Relaxed structures from a DFT study of SiH2CH3 adsorbed on Ni/Si-terminated NiSi(111) precovered with 8.6 CO per nm²

They can include metastable forms and reference structures, such as a clean host or a free molecule. Learned potentials proposed many of the starting structures, and made any amorphous part.

A slab (C11H5Ni42O10Si49), relaxed in rev-vdW-DF2 with the first 51 atoms held:
117
Lattice="12.2077 0 0 -3.6401 9.4845 0 0 0 25" pbc="T T F"
Si 10.925 0.632 6
Si 5.643 3.794 6
Si 0.36 6.955 6
Ni 10.224 2.833 6.214
Ni 4.942 5.995 6.214
Ni -0.341 9.156 6.214
Si 5.426 0.475 6.349
Si 0.144 3.637 6.349
Si 7.069 6.798 6.349
Si 1.746 1.488 6.425
Si 8.671 4.65 6.425
Si 3.389 7.811 6.425
Ni 3.874 2.291 6.56
Ni -1.409 5.453 6.56
Ni 5.516 8.614 6.56
Si 8.455 1.331 6.774
Si 3.172 4.492 6.774
Si -2.11 7.654 6.774
Ni 6.365 2.25 7.511
Ni 1.083 5.412 7.511
Ni 8.008 8.573 7.511
Ni -0.119 1.743 7.78
Ni 6.806 4.905 7.78
Ni 1.523 8.066 7.78
Si 9.998 2.662 8.517
Si 4.716 5.824 8.517
Si -0.567 8.985 8.517
Ni 2.372 1.702 8.731
Ni 9.297 4.863 8.731
Ni 4.015 8.025 8.731
Si 6.102 0.357 8.942
Si 4.499 2.505 8.866
Si 0.82 3.518 8.942
Si -0.783 5.667 8.866
Si 7.745 6.68 8.942
Si 6.142 8.828 8.866
Ni 8.229 1.16 9.077
Ni 2.947 4.321 9.077
Ni -2.336 7.483 9.077
Si 0.603 0.2 9.291
Si 7.528 3.361 9.291
Si 2.246 6.522 9.291
Ni 10.721 1.119 10.028
Ni 5.438 4.28 10.028
Ni 0.156 7.441 10.028
Ni 4.236 0.612 10.296
Ni -1.046 3.773 10.296
Ni 5.879 6.934 10.296
Si 2.147 1.531 11.033
Si 9.072 4.692 11.033
Si 3.789 7.854 11.033
Ni 1.435 3.709 11.198
Ni 6.665 0.583 11.272
Si 8.824 1.384 11.327
Ni 8.351 6.894 11.32
Si 3.573 4.523 11.398
Si -1.698 7.687 11.388
Si 6.853 8.726 11.412
Si 5.144 2.398 11.518
Si -0.041 5.516 11.531
Ni 2.049 6.315 11.531
Ni 0.389 0.012 11.608
Ni 7.27 3.187 11.621
Si 1.32 8.534 11.847
Si -0.314 2.242 11.855
Si 6.556 5.406 11.878
Ni 9.711 3.104 12.56
Ni 4.445 6.316 12.599
Ni 4.96 8.952 12.603
Ni -0.781 9.465 12.609
Ni -1.962 5.743 12.691
Ni 3.276 2.673 12.861
Si 1.223 3.575 13.539
Si 6.424 0.388 13.627
Si 8.282 6.601 13.716
Si 0.988 0.579 13.802
Si 2.42 6.67 13.806
Ni 7.482 8.909 13.811
Si 9.507 1.177 13.855
Si 7.846 3.744 13.859
Si -1.085 7.579 13.92
Ni 5.736 2.603 13.962
Si 4.203 4.406 13.987
Ni -0.642 2.171 14.234
Ni 0.255 5.688 14.15
Ni 1.064 8.459 14.224
Si -1.592 4.28 14.328
Ni 6.3 5.452 14.276
Si 5.472 7.583 14.252
C 8.056 0.132 14.504
Si 3.597 1.134 14.5
C -2.617 7.205 15.124
C 3.203 5.524 15.246
O 4.662 8.552 15.419
C 9.097 4.07 15.527
C 7.43 8.833 15.596
C 6.054 2.384 15.702
C 0.158 5.618 15.945
C -0.717 2.252 16.023
C 1.511 8.387 15.958
C 6.284 5.545 16.076
O -2.602 7.051 16.318
O 3.215 5.688 16.435
H 1.708 3.43 16.59
O 8.822 4.053 16.681
O 7.406 8.8 16.746
Si 2.814 1.192 16.756
O 6.29 2.209 16.815
H 1.697 0.203 16.851
O 1.92 8.308 17.026
O 0.128 5.578 17.093
O -0.807 2.31 17.167
O 6.254 5.652 17.216
C 2.327 2.903 17.325
H 3.221 3.514 17.509
H 3.927 0.699 17.613
H 1.757 2.835 18.264

A slab (C11H5Ni42O10Si49), relaxed in rev-vdW-DF2 with the first 51 atoms held:
117
Lattice="12.2077 0 0 -3.6401 9.4845 0 0 0 25" pbc="T T F"
Si 10.925 0.632 6
Si 5.643 3.794 6
Si 0.36 6.955 6
Ni 10.224 2.833 6.214
Ni 4.942 5.995 6.214
Ni -0.341 9.156 6.214
Si 5.426 0.475 6.349
Si 0.144 3.637 6.349
Si 7.069 6.798 6.349
Si 1.746 1.488 6.425
Si 8.671 4.65 6.425
Si 3.389 7.811 6.425
Ni 3.874 2.291 6.56
Ni -1.409 5.453 6.56
Ni 5.516 8.614 6.56
Si 8.455 1.331 6.774
Si 3.172 4.492 6.774
Si -2.11 7.654 6.774
Ni 6.365 2.25 7.511
Ni 1.083 5.412 7.511
Ni 8.008 8.573 7.511
Ni -0.119 1.743 7.78
Ni 6.806 4.905 7.78
Ni 1.523 8.066 7.78
Si 9.998 2.662 8.517
Si 4.716 5.824 8.517
Si -0.567 8.985 8.517
Ni 2.372 1.702 8.731
Ni 9.297 4.863 8.731
Ni 4.015 8.025 8.731
Si 6.102 0.357 8.942
Si 4.499 2.505 8.866
Si 0.82 3.518 8.942
Si -0.783 5.667 8.866
Si 7.745 6.68 8.942
Si 6.142 8.828 8.866
Ni 8.229 1.16 9.077
Ni 2.947 4.321 9.077
Ni -2.336 7.483 9.077
Si 0.603 0.2 9.291
Si 7.528 3.361 9.291
Si 2.246 6.522 9.291
Ni 10.721 1.119 10.028
Ni 5.438 4.28 10.028
Ni 0.156 7.441 10.028
Ni 4.236 0.612 10.296
Ni -1.046 3.773 10.296
Ni 5.879 6.934 10.296
Si 2.147 1.531 11.033
Si 9.072 4.692 11.033
Si 3.789 7.854 11.033
Ni 1.432 3.702 11.194
Ni 6.689 0.574 11.272
Ni 8.338 6.909 11.264
Si 8.853 1.402 11.367
Si 3.569 4.512 11.385
Si -0.071 5.544 11.429
Si -1.712 7.734 11.351
Si 6.837 8.742 11.42
Si 5.166 2.386 11.519
Ni 0.366 0.038 11.607
Ni 7.289 3.171 11.591
Ni 2.022 6.31 11.599
Si 1.316 8.545 11.844
Si -0.364 2.254 11.892
Si 6.601 5.385 11.855
Ni 9.686 3.131 12.649
Ni -1.95 5.809 12.63
Ni 4.492 6.294 12.553
Ni 4.979 8.986 12.627
Ni -0.831 9.449 12.655
Ni 3.287 2.631 12.833
Si 1.283 3.516 13.518
Si 6.41 0.392 13.634
Si 8.124 6.716 13.6
Si 0.917 0.637 13.779
Si 2.594 6.741 13.836
Ni 7.445 8.947 13.818
Si 7.768 3.587 13.895
Si 4.21 4.398 13.937
Ni 0.497 5.697 13.861
Si -1.035 7.517 13.921
Ni 5.623 2.554 14.003
Si 9.43 1.319 14.213
Si 5.5 7.551 14.231
Ni 1.065 8.436 14.218
Ni -0.618 2.311 14.318
Si -1.521 4.43 14.298
Ni 6.354 5.391 14.251
C 8.021 0.052 14.486
Si 3.556 1.116 14.509
C 9.705 6.498 14.552
C 3.312 5.55 15.261
O 4.652 8.477 15.406
O 9.909 5.43 15.468
C 8.648 2.574 15.552
C 0.442 5.583 15.643
C 7.689 8.732 15.565
C 5.692 2.429 15.783
C 1.548 8.394 15.945
C 6.494 5.445 16.04
C -0.629 2.332 16.108
O 3.381 5.639 16.455
O 8.57 2.812 16.707
H 1.817 3.448 16.749
O 7.804 8.544 16.697
H 1.538 0.243 16.78
Si 2.743 1.123 16.759
O 0.449 5.536 16.794
O 5.79 2.328 16.926
O 1.999 8.336 16.998
O 6.654 5.513 17.173
O -0.699 2.323 17.254
C 2.412 2.834 17.431
H 3.771 0.459 17.605
H 3.355 3.364 17.62
H 1.863 2.756 18.381

A slab (C11H5Ni42O10Si49), relaxed in rev-vdW-DF2 with the first 51 atoms held:
117
Lattice="12.2077 0 0 -3.6401 9.4845 0 0 0 25" pbc="T T F"
Si 10.925 0.632 6
Si 5.643 3.794 6
Si 0.36 6.955 6
Ni 10.224 2.833 6.214
Ni 4.942 5.995 6.214
Ni -0.341 9.156 6.214
Si 5.426 0.475 6.349
Si 0.144 3.637 6.349
Si 7.069 6.798 6.349
Si 1.746 1.488 6.425
Si 8.671 4.65 6.425
Si 3.389 7.811 6.425
Ni 3.874 2.291 6.56
Ni -1.409 5.453 6.56
Ni 5.516 8.614 6.56
Si 8.455 1.331 6.774
Si 3.172 4.492 6.774
Si -2.11 7.654 6.774
Ni 6.365 2.25 7.511
Ni 1.083 5.412 7.511
Ni 8.008 8.573 7.511
Ni -0.119 1.743 7.78
Ni 6.806 4.905 7.78
Ni 1.523 8.066 7.78
Si 9.998 2.662 8.517
Si 4.716 5.824 8.517
Si -0.567 8.985 8.517
Ni 2.372 1.702 8.731
Ni 9.297 4.863 8.731
Ni 4.015 8.025 8.731
Si 6.102 0.357 8.942
Si 4.499 2.505 8.866
Si 0.82 3.518 8.942
Si -0.783 5.667 8.866
Si 7.745 6.68 8.942
Si 6.142 8.828 8.866
Ni 8.229 1.16 9.077
Ni 2.947 4.321 9.077
Ni -2.336 7.483 9.077
Si 0.603 0.2 9.291
Si 7.528 3.361 9.291
Si 2.246 6.522 9.291
Ni 10.721 1.119 10.028
Ni 5.438 4.28 10.028
Ni 0.156 7.441 10.028
Ni 4.236 0.612 10.296
Ni -1.046 3.773 10.296
Ni 5.879 6.934 10.296
Si 2.147 1.531 11.033
Si 9.072 4.692 11.033
Si 3.789 7.854 11.033
Ni 8.354 6.873 11.198
Ni 6.7 0.586 11.287
Ni 1.405 3.741 11.281
Si 8.861 1.406 11.36
Si 5.211 2.417 11.393
Si 3.574 4.572 11.356
Si -1.712 7.688 11.39
Si 6.869 8.71 11.424
Si -0.119 5.547 11.489
Ni 7.315 3.204 11.619
Ni 2.004 6.321 11.599
Ni -3.247 9.48 11.617
Si -0.326 2.223 11.846
Si 1.305 8.555 11.834
Si 6.558 5.417 11.881
Ni 3.338 2.638 12.62
Ni 4.996 8.947 12.631
Ni -0.769 9.478 12.571
Ni 9.764 3.123 12.655
Ni 4.387 6.322 12.714
Ni -1.976 5.788 12.821
Si 8.207 6.62 13.521
Si 6.528 0.332 13.614
Si 1.198 3.483 13.641
Ni 5.88 2.562 13.762
Si 7.894 3.796 13.82
Si 0.987 0.42 13.881
Si 9.571 1.171 13.901
Si 4.265 4.322 13.895
Ni 0.429 5.685 13.928
Si 2.493 6.801 13.906
Si -1.033 7.54 13.917
Ni 7.476 8.838 13.866
Si 3.884 1.243 14.252
Ni -0.56 2.125 14.25
Ni 6.258 5.419 14.317
Si 5.494 7.589 14.304
Ni 1.069 8.575 14.27
C 2.823 3.277 14.546
Si 10.523 4.301 14.503
C 8.113 0.163 14.566
C -1.967 8.634 15.267
O 3.113 2.205 15.448
C 6.128 2.345 15.506
O 4.71 8.591 15.484
C 7.443 8.633 15.642
C 0.63 5.327 15.66
C 3.036 6.508 15.692
C -0.284 2.1 16.015
C 6.167 5.383 16.102
C 1.086 8.656 16.059
H 8.598 5.793 16.397
O -1.944 8.633 16.466
O 6.225 2.171 16.643
Si 9.674 4.797 16.673
O 0.839 5.027 16.756
O 3.348 6.352 16.788
O 7.453 8.495 16.786
H 8.777 2.459 16.986
O -0.012 2.064 17.13
O 6.082 5.313 17.246
O 1.176 8.721 17.202
H -1.5 5.535 17.448
C 9.098 3.286 17.635
H 9.917 2.924 18.271
H 8.251 3.552 18.283

A slab (C10Ni42O10Si48), relaxed in rev-vdW-DF2 with the first 51 atoms held:
110
Lattice="12.2077 0 0 -3.6401 9.4845 0 0 0 25" pbc="T T F"
Si 10.925 0.632 6
Si 5.643 3.794 6
Si 0.36 6.955 6
Ni 10.224 2.833 6.214
Ni 4.942 5.995 6.214
Ni -0.341 9.156 6.214
Si 5.426 0.475 6.349
Si 0.144 3.637 6.349
Si 7.069 6.798 6.349
Si 1.746 1.488 6.425
Si 8.671 4.65 6.425
Si 3.389 7.811 6.425
Ni 3.874 2.291 6.56
Ni -1.409 5.453 6.56
Ni 5.516 8.614 6.56
Si 8.455 1.331 6.774
Si 3.172 4.492 6.774
Si -2.11 7.654 6.774
Ni 6.365 2.25 7.511
Ni 1.083 5.412 7.511
Ni 8.008 8.573 7.511
Ni -0.119 1.743 7.78
Ni 6.806 4.905 7.78
Ni 1.523 8.066 7.78
Si 9.998 2.662 8.517
Si 4.716 5.824 8.517
Si -0.567 8.985 8.517
Ni 2.372 1.702 8.731
Ni 9.297 4.863 8.731
Ni 4.015 8.025 8.731
Si 6.102 0.357 8.942
Si 4.499 2.505 8.866
Si 0.82 3.518 8.942
Si -0.783 5.667 8.866
Si 7.745 6.68 8.942
Si 6.142 8.828 8.866
Ni 8.229 1.16 9.077
Ni 2.947 4.321 9.077
Ni -2.336 7.483 9.077
Si 0.603 0.2 9.291
Si 7.528 3.361 9.291
Si 2.246 6.522 9.291
Ni 10.721 1.119 10.028
Ni 5.438 4.28 10.028
Ni 0.156 7.441 10.028
Ni 4.236 0.612 10.296
Ni -1.046 3.773 10.296
Ni 5.879 6.934 10.296
Si 2.147 1.531 11.033
Si 9.072 4.692 11.033
Si 3.789 7.854 11.033
Ni 1.442 3.716 11.174
Ni 6.68 0.586 11.272
Si 8.833 1.384 11.331
Ni 8.354 6.898 11.314
Si 3.569 4.518 11.403
Si -1.704 7.692 11.371
Si 6.853 8.727 11.413
Si 5.159 2.391 11.522
Si -0.046 5.522 11.496
Ni 0.386 0.011 11.613
Ni 7.288 3.193 11.616
Ni 2.038 6.325 11.581
Si -0.303 2.242 11.838
Si 6.565 5.407 11.869
Si 1.333 8.552 11.853
Ni -0.748 9.466 12.547
Ni 9.732 3.105 12.558
Ni 4.455 6.317 12.598
Ni 4.968 8.957 12.616
Ni -1.957 5.738 12.678
Ni 3.303 2.624 12.86
Si 1.254 3.538 13.497
Si 6.429 0.395 13.654
Si 8.285 6.607 13.699
Si 1.002 0.541 13.838
Ni 7.485 8.917 13.815
Si 9.513 1.187 13.873
Ni 5.857 2.661 13.874
Si 7.913 3.764 13.867
Si 4.239 4.369 13.944
Si 2.502 6.704 13.888
Si -1.052 7.588 13.86
Ni 0.332 5.702 14.046
Ni -0.623 2.17 14.199
Ni 1.054 8.469 14.214
Si -1.532 4.285 14.308
Ni 6.32 5.437 14.267
Si 5.479 7.573 14.257
C 8.066 0.13 14.516
Si 3.192 1.13 14.662
C -2.58 7.219 15.068
C 3.205 5.388 15.265
O 4.676 8.549 15.427
C 9.175 4.069 15.535
C 5.959 2.354 15.629
C 7.445 8.846 15.603
C 0.236 5.59 15.842
C -0.43 2.265 15.983
C 1.201 8.579 16
C 6.304 5.515 16.068
O -2.542 7.066 16.262
O 3.146 5.382 16.46
O 8.913 4.027 16.69
O 6.102 2.175 16.756
O 7.441 8.821 16.752
O 0.217 5.522 16.988
O -0.258 2.347 17.113
O 1.381 8.624 17.131
O 6.283 5.607 17.209
